First-principles data

ZrIr (Pnma), (211) surface plane by DFT (PBEsol) → surface energy σ 2.02 J/m^2
Ba₄Sc₂Hf₂O₁₁ (I4/mmm) by r2SCAN meta-GGA → modulus of rigidity (G) 73 GPa, elastic modulus (E) 187 GPa